Formula  Functional  Polycrystalline longitudinal elastic wave velocity v<sub>l</sub> [km s⁻¹]  Polycrystalline transverse sound velocity [km s⁻¹]  Θ<sub>D</sub> (elastic) [K]
rock-salt YP  PET-OMat-S (machine-learned potential)  5.979  3.575  415.4